Simulation summary

KAsBr<sub>3</sub> (C2/m, No. 12) by r²SCAN with spin–orbit coupling => spin-splitting energy ΔE (VB) 0.00 meV, k-linear spin-splitting coefficient of the valence band 0.00 eV Å, conduction-band spin splitting Δ<sub>c</sub> 0.00 meV, conduction-band spin-splitting constant α 0.00 eV Å
C12H12Cl3NO2 (P-1) by r²SCAN with spin–orbit coupling => spin-splitting energy ΔE (VB) 0.00 meV, k-linear spin-splitting coefficient of the valence band 0.00 eV Å, conduction-band spin splitting Δ<sub>c</sub> 0.00 meV, conduction-band spin-splitting constant α 0.00 eV Å
C<sub>10</sub>H<sub>8</sub>F<sub>2</sub>O<sub>2</sub> (P1, No. 1) by r²SCAN with spin–orbit coupling => spin-splitting energy ΔE (VB) 0.00 meV, conduction-band spin splitting Δ<sub>c</sub> 0.00 meV
PbSrCs<sub>2</sub>Cl<sub>6</sub> (Fm-3m, No. 225) by r²SCAN with spin–orbit coupling => spin-splitting energy ΔE (VB) 0.00 meV, k-linear spin-splitting coefficient of the valence band 0.00 eV Å, conduction-band spin splitting Δ<sub>c</sub> 0.00 meV, conduction-band spin-splitting constant α 0.00 eV Å
AuCs<sub>2</sub>Cl<sub>5</sub> (I4mm, No. 107) by r²SCAN with spin–orbit coupling => spin-splitting energy ΔE (VB) 3 meV, conduction-band spin splitting Δ<sub>c</sub> 0.00 meV
AlZnNaF<sub>6</sub> (P-31c, No. 163) by r²SCAN with spin–orbit coupling => spin-splitting energy ΔE (VB) 0.00 meV, k-linear spin-splitting coefficient of the valence band 0.00 eV Å, conduction-band spin splitting Δ<sub>c</sub> 0.00 meV, conduction-band spin-splitting constant α 0.00 eV Å
K2PbCl8 (C2/m) by r²SCAN with spin–orbit coupling => spin-splitting energy ΔE (VB) 0.00 meV, k-linear spin-splitting coefficient of the valence band 0.00 eV Å, conduction-band spin splitting Δ<sub>c</sub> 0.00 meV, conduction-band spin-splitting constant α 0.00 eV Å
ZnBaO<sub>2</sub> (Pna2<sub>1</sub>, No. 33) by r²SCAN with spin–orbit coupling => spin-splitting energy ΔE (VB) 19 meV, conduction-band spin splitting Δ<sub>c</sub> 0.00 meV
Cr<sub>2</sub>InRbO<sub>8</sub> (C2/m, No. 12) by r²SCAN with spin–orbit coupling => spin-splitting energy ΔE (VB) 0.00 meV, k-linear spin-splitting coefficient of the valence band 0.00 eV Å, conduction-band spin splitting Δ<sub>c</sub> 0.00 meV, conduction-band spin-splitting constant α 0.00 eV Å
Li<sub>4</sub>Cs<sub>2</sub>SbAs (Pmm2, No. 25) by r²SCAN with spin–orbit coupling => spin-splitting energy ΔE (VB) 0.00 meV, conduction-band spin splitting Δ<sub>c</sub> 0.00 meV, conduction-band spin-splitting constant α 0.05 eV Å
Rb<sub>3</sub>I<sub>2</sub>Br (P-3m1, No. 164) by r²SCAN with spin–orbit coupling => spin-splitting energy ΔE (VB) 0.00 meV, k-linear spin-splitting coefficient of the valence band 0.00 eV Å, conduction-band spin splitting Δ<sub>c</sub> 0.00 meV, conduction-band spin-splitting constant α 0.00 eV Å
Cs<sub>4</sub>HBr<sub>2</sub>Cl (P2/m, No. 10) by r²SCAN with spin–orbit coupling => spin-splitting energy ΔE (VB) 0.00 meV, k-linear spin-splitting coefficient of the valence band 0.00 eV Å, conduction-band spin splitting Δ<sub>c</sub> 0.00 meV, conduction-band spin-splitting constant α 0.00 eV Å
BiPbSr<sub>2</sub>P (P2<sub>1</sub>/m, No. 11) by r²SCAN with spin–orbit coupling => spin-splitting energy ΔE (VB) 0.00 meV, k-linear spin-splitting coefficient of the valence band 0.00 eV Å, conduction-band spin splitting Δ<sub>c</sub> 0.00 meV, conduction-band spin-splitting constant α 0.00 eV Å
SnOF2 (P21) by r²SCAN with spin–orbit coupling => spin-splitting energy ΔE (VB) 0.00 meV, conduction-band spin splitting Δ<sub>c</sub> 0.00 meV
C<sub>2</sub>H<sub>10</sub>Ga<sub>2</sub>Ge<sub>4</sub>N<sub>2</sub>O<sub>12</sub> (P-1, No. 2) by r²SCAN with spin–orbit coupling => spin-splitting energy ΔE (VB) 0.00 meV, k-linear spin-splitting coefficient of the valence band 0.00 eV Å, conduction-band spin splitting Δ<sub>c</sub> 0.00 meV, conduction-band spin-splitting constant α 0.00 eV Å
C<sub>10</sub>H<sub>18</sub>N<sub>2</sub>O<sub>6</sub>Zn<sub>2</sub> (P2<sub>1</sub>/c, No. 14) by r²SCAN with spin–orbit coupling => spin-splitting energy ΔE (VB) 0.00 meV, k-linear spin-splitting coefficient of the valence band 0.00 eV Å, conduction-band spin splitting Δ<sub>c</sub> 0.00 meV, conduction-band spin-splitting constant α 0.00 eV Å